Computed values

With DFT (LDA), we obtain for wurtzite AlN with Ca on 16.7% of the cation sites and Si on 16.7% of the cation sites ((0001) film at -2% biaxial strain, one quasi-random Al32Ca8Si8N48 cell) (remark: the same calculation in r2SCAN+rVV10 missed its lab check) an ion-clamped dielectric constant perpendicular to c of 4.80 and an optical dielectric constant along the c-axis of 4.98.